Simulation summary

At the PBE level, a sheet of ZrSnTe4 (+1% biaxial strain in its plane) shows a nearest-neighbor distance averaged over all atoms of 2.930 Å, a vertical height h between the lowest and highest atoms of 3.541 Å, a shortest bond length from Zr to its first coordination sphere of 2.916 Å and a first-shell Zr bond distance (max.) of 2.929 Å.
At the PBEsol level, HfVO4 in P21/c (+1.6% uniaxial strain along [010], other dimensions held) shows a nearest-neighbor distance averaged over all atoms of 1.944 Å, a shortest bond length from O to its first coordination sphere of 1.909 Å and a first-shell O bond distance (max.) of 2.100 Å.
According to PBEsol, Mg₂ZnO₃ in P3̄m1 (-1.5% [0001] uniaxial strain, lateral dimensions fixed) has a nearest-neighbor distance averaged over all atoms of 2.096 Å, a shortest bond length from O to its first coordination sphere of 2.086 Å and a first-shell O bond distance (max.) of 2.127 Å.
At the PBE+D3(BJ) level, AlNbN₂Br₂ in Pm (+1% (100) biaxial strain, out-of-plane dimension fixed) shows a nearest-neighbor distance averaged over all atoms of 2.199 Å, a shortest bond length from N to its first coordination sphere of 1.921 Å and a first-shell N bond distance (max.) of 1.999 Å.
At the r2SCAN level, Na2Hf3Cl8 in R3m (+4.5% biaxial strain in the (11-20) plane, other dimensions held) shows a nearest-neighbor distance averaged over all atoms of 2.636 Å, a shortest bond length from Cl to its first coordination sphere of 2.530 Å and a first-shell Cl bond distance (max.) of 2.989 Å.
According to PBE, In3ScAl2N6 in Cm (on the lattice of In3GaAl2N6) has a nearest-neighbor distance averaged over all atoms of 1.982 Å and an average nearest-neighbor distance at the 4-coordinate Sc site of 2.068 Å.
According to PBEsol, IrCo₃ in Pm3̄m (remark: doubtful) has a nearest-neighbor distance averaged over all atoms of 2.519 Å.
At the PBEsol level, GaAl₂N₃ in Cmc2₁ (under +1.5% shear between [010] and [100]) shows a nearest-neighbor distance averaged over all atoms of 1.898 Å, a shortest bond length from Ga to its first coordination sphere of 1.947 Å and a first-shell Ga bond distance (max.) of 1.958 Å.
According to PBEsol, Ga₂NSb in P3m1 (with the lattice vectors of Ga₂NAs) has a nearest-neighbor distance averaged over all atoms of 2.110 Å and an average nearest-neighbor distance at the 4-coordinate Sb site of 2.478 Å.
According to r2SCAN, IrMoO5 in Amm2 (+3.6% biaxial strain in the (001) plane, other dimensions held) has a nearest-neighbor distance averaged over all atoms of 1.926 Å, a shortest bond length from O to its first coordination sphere of 1.776 Å and a first-shell O bond distance (max.) of 2.074 Å.
According to PBE, SnGeSi2O8 in Pm (+2% biaxial strain in the (010) plane, other dimensions held) has a nearest-neighbor distance averaged over all atoms of 1.883 Å, a shortest bond length from O to its first coordination sphere of 1.836 Å and a first-shell O bond distance (max.) of 2.176 Å.
According to PBE, a sheet of AgP2BiTe6 has a nearest-neighbor distance averaged over all atoms of 2.554 Å, a vertical height h between the lowest and highest atoms of 3.725 Å, a lattice parameter a of 7.193 Å and a mean first-shell distance ⟨R⟩ for the Te site of 2.489 Å.
At the rev-vdW-DF2 level, WMo3Te8 in Pmm2 (+2% uniaxial strain along [001], other dimensions held) shows a nearest-neighbor distance averaged over all atoms of 2.736 Å, a shortest bond length from Mo to its first coordination sphere of 2.734 Å and a first-shell Mo bond distance (max.) of 2.750 Å.
At the PBEsol level, HfWTi₂O₈ in Pmmm (+2.4% (001) biaxial strain, out-of-plane dimension fixed) shows a nearest-neighbor distance averaged over all atoms of 2.018 Å, a shortest bond length from W to its first coordination sphere of 1.989 Å and a first-shell W bond distance (max.) of 2.016 Å.
At the PBEsol level, HfZrGe2O8 in I-4m2 (on the lattice of HfZrSi2O8) shows a nearest-neighbor distance averaged over all atoms of 1.771 Å and an average nearest-neighbor distance at the 4-coordinate Ge site of 1.710 Å.
At the rev-vdW-DF2 level, ZrMoSeSTe₂ in P3m1 (with the lattice vectors of WMoSeSTe₂) shows a nearest-neighbor distance averaged over all atoms of 2.633 Å and an average nearest-neighbor distance at the 6-coordinate Zr site of 2.790 Å.
According to PBEsol, SnSi2 in Imma (on the lattice of GeSi2) has a nearest-neighbor distance averaged over all atoms of 2.316 Å and an average nearest-neighbor distance at the 4-coordinate Sn site of 2.566 Å.
According to PBEsol, a sheet of As2S3 (+2% uniaxial strain in its plane, at right angles to a shortest lattice vector, other dimensions held) has a nearest-neighbor distance averaged over all atoms of 2.273 Å, a vertical height h between the lowest and highest atoms of 2.692 Å, a shortest bond length from S to its first coordination sphere of 2.261 Å and a first-shell S bond distance (max.) of 2.319 Å.
According to PBE, a two-dimensional structure of Mo₂Se₂TeS (+1.5% in-plane biaxial strain) has a nearest-neighbor distance averaged over all atoms of 2.558 Å, a vertical height h between the lowest and highest atoms of 3.769 Å, a shortest bond length from Te to its first coordination sphere of 2.796 Å and a first-shell Te bond distance (max.) of 2.820 Å.
According to PBE+D3(BJ), WMoS₃Se in P3m1 (under +2.25% shear between [11̄00] and [112̄0]) has a nearest-neighbor distance averaged over all atoms of 2.417 Å, a shortest bond length from Se to its first coordination sphere of 2.511 Å and a first-shell Se bond distance (max.) of 2.527 Å.
At the PBE level, In₂Ga₂SbP₃ in Cmm2 (under +3.6% shear between [100] and [010]) shows a nearest-neighbor distance averaged over all atoms of 2.502 Å, a shortest bond length from P to its first coordination sphere of 2.438 Å and a first-shell P bond distance (max.) of 2.608 Å.
At the PBE level, Cr₂SiO₄ in Fddd (+3% [001] uniaxial strain, lateral dimensions fixed) shows a nearest-neighbor distance averaged over all atoms of 1.765 Å, a shortest bond length from Si to its first coordination sphere of 1.657 Å and a first-shell Si bond distance (max.) of 1.657 Å.
At the r2SCAN level, Zr2InC MAX phase in P63/mmc (+2% biaxial strain in the (0001) plane, other dimensions held) shows a nearest-neighbor distance averaged over all atoms of 2.551 Å, a shortest bond length from In to its first coordination sphere of 3.217 Å and a first-shell In bond distance (max.) of 3.429 Å.
At the PBE level, a sheet of WSeS shows a nearest-neighbor distance averaged over all atoms of 2.460 Å, a vertical height h between the lowest and highest atoms of 3.467 Å, a lattice parameter a of 5.629 Å and an average nearest-neighbor distance at the 6-coordinate W site of 2.485 Å.
According to PBEsol, LaLiOS in P4/nmm (with the lattice vectors of NdLiOS) has a nearest-neighbor distance averaged over all atoms of 2.347 Å and an average nearest-neighbor distance at the 4-coordinate La site of 2.315 Å.
At the PBE level, MgZnTe₂ in P3m1 (+2% (0001) biaxial strain, out-of-plane dimension fixed) shows a nearest-neighbor distance averaged over all atoms of 2.747 Å, a shortest bond length from Zn to its first coordination sphere of 2.704 Å and a first-shell Zn bond distance (max.) of 2.767 Å.
At the r2SCAN level, stannite Cu₂CdSnSe₄ (+3% [110] uniaxial strain, lateral dimensions fixed) shows a nearest-neighbor distance averaged over all atoms of 2.496 Å, a shortest bond length from Sn to its first coordination sphere of 2.596 Å and a first-shell Sn bond distance (max.) of 2.609 Å.
At the PBEsol level, MnPd₂Ni in Pmm2 (under +1.8% shear between [100] and [010]) shows a nearest-neighbor distance averaged over all atoms of 2.570 Å, a shortest bond length from Mn to its first coordination sphere of 2.545 Å and a first-shell Mn bond distance (max.) of 2.864 Å.
At the LDA level, paramelaconite (Cu₄O₃) (+3.6% (001) biaxial strain, out-of-plane dimension fixed) shows a nearest-neighbor distance averaged over all atoms of 1.870 Å, a shortest bond length from O to its first coordination sphere of 1.834 Å and a first-shell O bond distance (max.) of 2.007 Å.
At the r2SCAN level, Ge₂SeTe in Cm (under +3.6% shear between [100] and [010]) shows a nearest-neighbor distance averaged over all atoms of 2.653 Å, a shortest bond length from Se to its first coordination sphere of 2.604 Å and a first-shell Se bond distance (max.) of 3.306 Å.
According to PBE, ferroelectric LiTaO3 in R3c (+2.4% biaxial strain in the (0001) plane, other dimensions held) has a nearest-neighbor distance averaged over all atoms of 1.981 Å, a shortest bond length from Li to its first coordination sphere of 2.175 Å and a first-shell Li bond distance (max.) of 2.316 Å.
At the PBE level, a two-dimensional structure of Sn₂SSe₂Te (with the lattice vectors of Zr₂SSe₂Te) shows a nearest-neighbor distance averaged over all atoms of 2.691 Å, a vertical height h between the lowest and highest atoms of 3.534 Å and an average nearest-neighbor distance at the 6-coordinate Sn site of 2.744 Å.